Calculated properties

When CaZrSe2 (space group R-3m) is calculated with r2SCAN, from the optical spectrum, the intraband plasma frequency is 4.30 eV.